Relaxed structures from a DFT study of Li on Mg's site next to N on O's site in MgO (Fm-3m)

They can include metastable forms, forms that only their symmetry keeps from distorting, and reference structures, such as a clean host or a free molecule. Many lattices were held, and may come from another functional. Learned potentials proposed many of the starting structures, and made any amorphous part.

A supercell with the defect (1 Li, 79 Mg, 1 N and 79 O atoms, charge -1, net moment 1 μB), relaxed in HSE06:
160
Lattice="4.2038 8.4076 -8.4076 8.4076 8.4076 4.2038 8.4076 -8.4076 4.2038" pbc="T T T"
Mg 4.204 6.339 -6.31
O 6.331 6.305 -6.28
Mg 8.406 6.31 -6.303
Mg 6.273 8.404 -6.338
O 8.417 8.41 -6.299
O 8.399 2.11 -4.204
Mg 10.534 2.076 -4.204
O 2.102 4.202 -4.202
Mg 4.202 4.207 -4.205
O 6.305 4.204 -4.202
Mg 8.411 4.201 -4.204
O 10.505 4.21 -4.203
O 4.203 6.3 -4.194
Mg 6.307 6.31 -4.205
O 8.413 6.305 -4.197
Mg 10.508 6.304 -4.202
O 6.311 8.41 -4.194
Mg 8.401 8.407 -4.208
O 10.511 8.407 -4.202
O 8.407 10.51 -4.203
Mg 10.502 10.505 -4.204
O 10.508 12.599 -4.204
Mg 12.612 12.557 -4.202
Mg 6.306 0.002 -2.102
O 8.397 0.003 -2.097
Mg 10.541 -0.004 -2.134
O 2.104 2.105 -2.104
Mg 4.199 2.098 -2.098
O 6.306 2.104 -2.102
Mg 8.412 2.098 -2.106
O 10.507 2.105 -2.1
Mg 12.611 2.075 -2.127
O 14.716 2.105 -2.1
O 4.204 4.203 -2.103
Mg 6.306 4.204 -2.102
O 8.408 4.203 -2.102
Mg 10.513 4.199 -2.105
O 12.612 4.21 -2.097
Mg 14.71 4.199 -2.106
O 6.306 6.305 -2.102
Mg 8.409 6.304 -2.101
O 10.512 6.306 -2.102
Mg 12.613 6.303 -2.101
O 14.713 6.306 -2.105
O 8.41 8.409 -2.104
Mg 10.509 8.408 -2.1
O 12.614 8.407 -2.103
Mg 14.715 8.408 -2.102
Mg 8.407 10.513 -2.102
O 10.51 10.509 -2.104
Mg 12.611 10.505 -2.094
O 14.712 10.509 -2.103
Mg 16.82 10.507 -2.098
Mg 10.512 12.623 -2.104
O 12.611 12.598 -2.099
Mg 14.711 12.623 -2.105
O 12.611 0.009 -2.042
Mg 6.304 -2.103 0.001
O 8.4 -2.102 0.005
Mg 10.507 -2.098 -0.002
O 2.162 0.009 0
Mg 4.205 0.004 0
O 6.307 0.001 0.002
Mg 8.412 0 -0.007
O 10.502 0.003 0.009
Mg 12.611 0.003 0
Mg 2.077 2.076 0
O 4.212 2.11 0
Mg 6.305 2.105 0
O 8.407 2.102 -0.001
Mg 10.514 2.099 -0.005
O 12.611 2.11 0.008
Mg 14.709 2.098 -0.005
Mg 4.201 4.201 0
O 6.306 4.204 -0.003
Mg 8.409 4.207 0.001
O 10.509 4.202 -0.002
Mg 12.611 4.201 -0.004
O 14.714 4.203 0
Mg 16.816 4.207 -0.002
Mg 6.304 6.31 0.001
O 8.409 6.3 -0.01
Mg 10.512 6.31 0.001
O 12.619 6.306 -0.006
Mg 14.715 6.304 -0.002
O 16.805 6.3 -0.001
Mg 18.921 6.341 -0.001
Mg 8.408 8.412 -0.001
O 10.517 8.41 -0.01
Mg 12.607 8.407 0.007
O 14.712 8.409 -0.002
Mg 16.814 8.412 -0.001
O 18.856 8.417 -0.001
Mg 10.505 10.507 0.004
O 12.612 10.51 0.001
Mg 14.713 10.513 0
O 8.408 8.418 2.041
O 4.206 -4.205 2.102
Mg 6.308 -4.209 2.105
O 8.407 -4.198 2.097
Mg 10.506 -4.209 2.104
O 6.306 -2.102 2.105
Mg 8.406 -2.104 2.1
O 10.507 -2.101 2.102
Mg 12.61 -2.103 2.1
Mg 6.304 0 2.102
O 8.405 0 2.103
Mg 10.51 0 2.1
O 12.609 0.001 2.103
Mg 14.713 0.002 2.101
Mg 4.199 2.099 2.098
O 6.307 2.102 2.102
Mg 8.408 2.098 2.094
O 10.509 2.101 2.103
Mg 12.611 2.105 2.101
O 14.713 2.104 2.101
O 4.202 4.203 2.102
Mg 6.308 4.216 2.105
O 8.408 4.192 2.1
Mg 10.507 4.215 2.104
O 12.614 4.203 2.102
Mg 14.713 4.203 2.102
O 16.813 4.204 2.101
O 6.28 6.305 2.075
Mg 8.408 6.341 2.105
O 10.536 6.305 2.076
Mg 12.61 6.31 2.1
O 14.713 6.305 2.102
Mg 16.816 6.311 2.103
O 18.891 6.305 2.127
Mg 10.478 8.404 2.134
O 12.622 8.41 2.096
Li 8.407 -8.29 4.201
O 8.408 -6.252 4.203
Mg 8.408 -4.208 4.204
O 10.514 -4.198 4.203
O 8.408 -2.1 4.204
Mg 10.511 -2.104 4.202
O 12.606 -2.102 4.196
Mg 8.408 -0.003 4.204
O 10.508 -0.001 4.201
Mg 12.618 0 4.207
O 14.708 0.003 4.193
O 8.408 2.09 4.204
Mg 10.517 2.097 4.204
O 12.612 2.102 4.203
Mg 14.717 2.098 4.208
O 16.815 2.11 4.195
O 10.512 4.191 4.204
Mg 12.61 4.207 4.205
O 14.713 4.203 4.204
Mg 16.815 4.2 4.207
N 8.407 6.292 4.203
Mg 10.506 6.34 4.203
O 12.621 6.3 4.205
Mg 12.613 -2.098 6.303
O 12.602 0.003 6.298
Mg 14.745 -0.004 6.337
O 14.711 2.105 6.303
Mg 16.815 2.076 6.33
